Simulation summary

DFT (LDA) gives Be1 Ca1 S4 Zn2 in P3m1, trigonal a mean atomic volume of 19.5 A^3/atom.
DFT (LDA) gives Cd4 S1 Se2 Te1 in P4mm, tetragonal a mean atomic volume of 22.7 A^3/atom.